First-principles data

Formula & Symmetry & Case & Theory & Remark & Result \\
\hline
Lu-doped wurtzite AlN with Lu on 33.3% of cation sites & - & (0001)-oriented film at +2% biaxial strain, single Al32Lu16N48 special quasirandom structure, lowest unconstrained polarization-switching path found for 48 formula units & LDA & not checked against measurements & switching barrier 49.3 meV per formula unit \\
an isolated pair of neutral Ne and Bi atoms & - & lowest electronic state found, spin-unrestricted & scalar-relativistic r2SCAN & - & net number of unpaired spins (0.25 Å apart) 1; net number of unpaired spins (0.3 Å apart) 1; net number of unpaired spins (0.35 Å apart) 1; net number of unpaired spins (0.4 Å apart) 1; net number of unpaired spins (0.45 Å apart) 1; net number of unpaired spins (0.5 Å apart) 1 \\
LuPt & Pnma & r2SCAN-optimized geometry with lattice parameters b < c < a & HSE06 & - & ballistic conductance per area (across the (111) plane) 0.510 ×10¹⁵ S/m² \\
amorphous In-Ga oxide (In:Ga = 3:1) & - & O atom (bonded to 1 In and 2 Ga; 3.61 Å from the defect) at interstitial H (charge +1; as a hydroxyl; nearest metals In at 2.5 Å, In at 2.7 Å, In at 2.7 Å, In at 2.9 Å and In at 3.0 Å) & HSE06 on r2SCAN geometries & such values missed their lab check; a learned potential made the glass; includes a lasting rearrangement of the glass & quadrupole coupling C_Q of ¹⁷O -5.09 MHz \\
a rearranged form of amorphous SiO2 with F, after adsorbing 2.8 HF per nm² & - & 1.45 nm² cell & r2SCAN+rVV10 & a rebuilt layer, which a real surface needn't reach; from a provisional projection; one patch of a glass that a learned potential made & mean H-O ICOHP (added H bonded to 1 O) -9.27 eV; mean H-O bond order ICOBI (added H bonded to 1 O) 0.77 \\
ruthenium(IV) oxide & P4_2/mnm & V_Ru–H complex, H adjacent to 1 O & r2SCAN+rVV10 on rescaled r2SCAN geometries & not checked against measurements; run without spin, though r2SCAN would give the crystal moments; it has a very soft mode at the vacancy, so its vibrations are rough & binding energy of interstitial H to the vacancy (positive if they attract, with zero-point energy from r2SCAN) 1.41 eV \\
aqueous equilibrium [Ge(OH)5]⁻ + C6H6O2 ⇌ [Ge(C6H4O2)(OH)3]⁻ + 2 H2O & - & ligand, in any protonation state: catecholate & PBE0-D3(BJ)/SMD//B3LYP-D4 with no outer waters & not checked against measurements, and ωB97M-V/SMD's mean absolute error on binding constants is 8.1 log units & log10 of the equilibrium constant at 25 °C 9.0 \\
wurtzite Al0.67Sc0.33N with 4.17% Ca on the cation sublattice and 4.17% O on the anion sublattice & - & fully relaxed, one Al30Sc16Ca2N46O2 SQS, uniform switching through the layered hexagonal (P6_3/mmc) structure & r2SCAN & not checked against measurements & switching barrier 100.0 meV per formula unit; energy of the reversed state relative to the start, with the dopants left in place 4.5 meV per formula unit; spontaneous polarization (half the charge switched along c) 102.4 μC/cm² \\
aqueous cleavage of the Si-O bond of Si(CH3)3-OSi(CH3)2(OSi(CH3)3) by acid hydrolysis with H3O⁺ & - & 1 M etchant, +3 explicit H2O, direct reaction, no adduct formed & LC-ωPBE-D3(BJ)/SMD//B3LYP-D4 & this method missed its lab check; probably too high, as the hydronium must stay beside the bond & Gibbs energy barrier at 25 °C (largest rise from the reactants or any minimum reached first) 89.0 kJ/mol; log10 of the Eyring rate per bond in s⁻¹ (25 °C, 1 mol/L of etchant) -2.8 \\
elementary step MoOCl4* + Al* → MoOCl3* + AlCl* on Mo(321) & - & - & RPBE//rev-vdW-DF2 & this method puts whole depositions too far uphill & reaction energy (each species adsorbed separately) -1.24 eV \\
gas-phase reaction Ta(NtBu)(NEt2)3 + H2 → Ta(NtBu)H(NEt2)2 + HNEt2 & - & - & PBE0-D3(BJ) & not checked against measurements & reaction enthalpy at 298 K 76.4 kJ/mol; reaction entropy at 298 K and 1 bar 68 J/(mol K) \\
an extra Ir atom in amorphous MoN & - & relaxed from the largest voids, mean over sites & RPBE on r2SCAN geometries & the same calculation in r2SCAN missed its lab check; a learned potential made the glass; single hops understate the barrier to diffusion & barrier of the easiest single hop 1.20 eV; solution energy at the easiest hop's saddle (against bulk Ir) 2.50 eV \\
peroxo species hosting self-trapped holes (charge state +2) in amorphous In-Ga-Zn-O (cation composition 2:1:3) & - & on atoms within a few Å of an O site at the top of the valence band, originally bonded to Zn at 1.93 Å, Zn at 1.95 Å, Zn at 2.00 Å, In at 2.52 Å, Fermi level at the conduction band minimum, against the perfect film & HSE06 (relaxed in HSE06) & a learned potential made the glass; not checked against measurements, and a related check on crystals missed; one site in one model & formation energy (charge +2) 2.75 eV \\
Mg-doped polar orthorhombic HfO2 (Pca2₁) with Mg on 3.12% of cation sites and charge-compensating vacancies on 1.56% of O sites & - & (111)-oriented film at +1% biaxial strain, single Hf31MgO63 special quasirandom structure & r2SCAN+rVV10 & not checked against measurements & mean static permittivity (at fixed strain) 21.7; static permittivity normal to the film (at fixed strain) 21.1; mean optical permittivity 4.66; static permittivity along the long axis a (at fixed strain) 19.0; static permittivity along b (at fixed strain) 23.3; static permittivity along the polar axis c (at fixed strain) 22.7 \\
direct dissociation of CH* to adsorbed C and adsorbed H over Ru(0001) & - & - & RPBE//rev-vdW-DF2 & not checked against measurements & reaction energy (each species adsorbed separately) 0.12 eV \\
bare (100)-oriented copper surface & - & ordered monolayer of the phosphonic acid C8H19O3P (R-PO(OH)2 → RPO3* + H2, R = octyl), 3.94 molecules per square nanometre, with 1 in the computational cell & optB88-vdW on rev-vdW-DF2 geometries & this kind of calculation missed its lab check; such changes were mostly too negative; noisy by about 0.05 eV & change in work function on coating 0.00 eV \\
Sc-doped wurtzite AlN with Sc on 8.33% of cation sites & - & (0001)-oriented film at 0% biaxial strain, single Al44Sc4N48 special quasirandom structure & r2SCAN+rVV10 & - & volume per cation site 21.31 Å³; c/a ratio 1.587; mean internal parameter u 0.3842; mean in-plane stress (positive if tensile) 0.0 GPa \\
Pt(111)/w-Al0.67Sc0.33N(0001)/Pt(111) capacitor in short circuit & - & 8 cation planes thick, ordered alloy with zigzag chains of the rarer cation, fcc Pt strained to fit the film, abrupt single-domain model, with 1/3 N removed and 1/3 O added for each outermost cation at its top interface, polarized toward the top interface & HSE06 band edges on the r2SCAN+rVV10 line-up & this method missed its lab check & electron barrier (interface that the polarization points away from) 2.14 eV; electron barrier (interface that the polarization points toward) 1.81 eV; hole barrier (interface that the polarization points away from) 2.00 eV; hole barrier (interface that the polarization points toward) 2.33 eV \\
second transition state in the aqueous cleavage of the Si-N bond of Si(OH)2-NH in the ring Si(OH)2NH(SiH2NH) (a cluster model of silicon nitride) by HF with H3O⁺ & - & 3 further explicit waters, etchant at 1 mol/L, its parts already together, associative path; at this point: Si-N breaks & ωB97M-V/SMD//B3LYP-D4 & - & Si-N Wiberg bond order (bond to the leaving group) 0.20; intrinsic atomic orbital charge on the central Si 1.90 e; intrinsic atomic orbital charge on the leaving N -1.00 e \\
V_N near the SiO2/Si3N4 interface & - & 3-coordinated site (all Si) in amorphous Si3N4, 5.8 Å away from interface 1 & HSE06 & one site in one model & net spin moment (charge state -2) 1 μB; shortest distance across the vacancy, Si-Si (charge state -2) 2.38 Å; largest Hirshfeld spin of one atom, on Si (charge state -2) 0.59 μB \\
amorphous HfO2/monolayer MoS2 stack & - & Hf atom (bonded to 6 O at 1.92 to 2.42 Å; 5.7 Å into the amorphous HfO2 from the interface) in a stack & r2SCAN ΔSCF on HSE06+D3(BJ) geometries & atoms' shifts narrowly missed their lab check; one small model of the interface; the frozen core made Hf's shifts 21% too large in test molecules & core-level Hf 4f binding-energy shift (relative to the mean line inside the amorphous HfO2) -0.29 eV \\
the gas-phase dissociative electron attachment e⁻ + GaBr3(thf) → GaBr3⁻ + THF & - & thf: tetrahydrofuran & PBE0-D3(BJ)//ωB97X-D3(BJ) & not checked against measurements & thermochemical threshold energy at 0 K -0.97 eV \\
Sc-doped wurtzite AlN with Sc on 4.17% of cation sites & - & stress-free, Al46Sc2N48 SQS supercell, one configuration & LDA & - & static permittivity perpendicular to c (at fixed strain) 8.28; static permittivity along c (at fixed strain) 9.93 \\
low-density a-InGaZnO4 (ρ = 5.53 g/cm³) & - & metal with a share of the trapped electrons at interstitial H (charge -1; with two electrons trapped on metals) & HSE06 ΔSCF on r2SCAN geometries & not checked against measurements; a learned potential made the glass; without the cell's charged background, about 0.2 eV higher per unit of positive charge; some sites may ionize in a larger cell; most sites include a lasting rearrangement of the glass; most sites are probably less stable than at charge +1 & core-level Ga 2p binding-energy shift (relative to its element's mean in the defect-free film, mean over 7 sites where that is Ga) -0.31 eV; core-level Ga 2p binding-energy shift (relative to its element's mean in the defect-free film, lowest of 7 sites where that is Ga) -0.83 eV; core-level Ga 2p binding-energy shift (relative to its element's mean in the defect-free film, highest of 7 sites where that is Ga) 0.33 eV \\
amorphous In-Ga oxide (In:Ga = 1:1) & - & O atom (bonded to 2 In and 1 Ga; 2.86 Å from the defect) at interstitial H (charge -1; as H on metal; nearest metals In at 1.7 Å, In at 2.0 Å, Ga at 3.2 Å, Ga at 3.5 Å and In at 3.5 Å) & HSE06 on r2SCAN geometries & such values missed their lab check; a learned potential made the glass; usually not the lowest form at this charge; includes a lasting rearrangement of the glass & quadrupole coupling C_Q of ¹⁷O 5.08 MHz \\
Sc–Ir pair (neutral atoms, isolated) & - & lowest-energy electronic state found & scalar-relativistic r2SCAN & - & highest occupied orbital energy (0.3 Å apart) -4.15 eV; highest occupied orbital energy (0.35 Å apart) -4.91 eV; highest occupied orbital energy (0.4 Å apart) -4.69 eV; highest occupied orbital energy (0.45 Å apart) -2.55 eV; highest occupied orbital energy (0.5 Å apart) -2.30 eV; highest occupied orbital energy (0.6 Å apart) -2.83 eV \\
BN* + * → B* + N* on Ir(111), with * a surface site & - & - & r2SCAN+rVV10//rev-vdW-DF2 & not checked against measurements & reaction energy (each species adsorbed separately) -0.48 eV \\
C dangling bond on a top-layer C_Si antisite back-bonded to three C atoms near the polar-face SiO2/4H-SiC interface (model 4) & - & 0.9 Å into the 4H-SiC from interface 1, the Si face, (0001), of 4H-SiC against SiO2, total charge 0, reaction: C• + H2S → C-SH + H & RPBE & one path at one site in one model; the released atom ends up bonded, not free; not checked against measurements & energy of the initial state relative to the neutral dangling bond alone and H2S in the gas 2.27 eV; energy of the transition state relative to the neutral dangling bond alone and H2S in the gas 3.39 eV; energy of the final state relative to the neutral dangling bond alone and H2S in the gas 1.18 eV \\
Y3Ni6Al2 & Im-3m & geometry optimized at the r²SCAN level & LAK & - & mean Fermi velocity 2.78 ×10⁵ m/s \\
monoclinic ZrO2 & P21/c & interstitial Mo & DD-RSH-CAM & a lower state may be missing; less sure for a partly filled d or f shell; this method missed its lab check & transition level above valence band (+2/+1) 4.07 eV; transition level below conduction band (+2/+1) 2.22 eV; transition level above valence band (+1/0) 5.01 eV; transition level below conduction band (+1/0) 1.28 eV \\
Σ9(111)/(-1-15)[1-10] asymmetric tilt grain boundary of fcc aluminum & - & - & r2SCAN & not checked against measurements & work of separation 1.52 J/m² \\
SiH3I/t-WSi2(112) (Si-terminated) & - & - & detailed balance with unit sticking on optB88-vdW//rev-vdW-DF2 & the same calculation in rev-vdW-DF2 missed its lab check on binding energies & log10 of the desorption rate constant in s⁻¹ (200 °C) 10.3; log10 of the desorption rate constant in s⁻¹ (300 °C) 11.1; log10 of the desorption rate constant in s⁻¹ (400 °C) 11.7 \\